tetragonal Pb3SnSe3Te (P4mm), (110) surface plane, 15.7 Å film | DFT-PBEsol (remark: doubtful: the gap is so narrow that the bands may be crossed or inverted) | calculated band gap: 0.08 eV
orthorhombic zirconium titanium platinum silicide (ZrTiPt2Si2) (Pmc2_1) | DFT-PBEsol | volume: 15.3 Å³ per atom
W2MoN3 (C2), neutral W-on-Mo antisite, 36-atom cell, from the pure elements | DFT (r2SCAN) | formation energy: 0.58 eV
tetragonal La2Ni4GeSi3 (P-4m2), neutral Ge_Si (4-fold site), 30-atom cell | DFT (r2SCAN) | mean outward shift of the defect site's first shell of neighbours: 0.054 Å | largest shift of a host atom: 0.056 Å
monoclinic In2GaP2As (Cm), neutral As_In (next to 1 As and 3 P), 36-atom cell, from the pure elements | DFT-PBEsol | formation energy: 1.82 eV
orthorhombic intermetallic Mo2Co3RhCu2 (C222) | DFT-PBEsol (remark: doubtful: it relaxed to a cell whose proportions differ from the given one's by over 8%) | longitudinal speed of sound in a polycrystal: 6.273 km/s | transverse speed of sound in a polycrystal: 3.220 km/s | elastic Debye temperature: 468.8 K
orthorhombic lead tin selenide (Pb3SnSe4) (Cmmm) | DFT-PBEsol | lattice constant a: 8.581 Å | lattice constant b: 12.13 Å | lattice constant c: 4.287 Å
Ag2AlBSe4 (I-4), (100) surface, 8.6 Å film | HSE03 | ionization energy: 5.91 eV
tetragonal Cd2Hg2SeTe3 (P-4m2), Zn_Hg, 1 in 8 | r2SCAN-L (remark: doubtful: it includes the strain energy of another functional's geometry) | substitution energy: -0.82 eV
trigonal lead tin sulfide (PbSnS2) (P3m1), neutral H_i, 36-atom cell | r2SCAN+rVV10 | density of states within about 0.4 eV of the Fermi level: 0.163 states/eV per atom
Zn10S2TeSe7 (P1), far pair | DFT-PBEsol (remark: doubtful: the cell, or its vacuum, may be too small for this result) | interaction energy of the pair (negative for attraction): -0.033 eV
tetragonal intermetallic NiAuIn4 (P4/mmm) | hybrid DFT (HSE06) | density of states within about 0.2 eV of the Fermi level: 0.299 states/eV per atom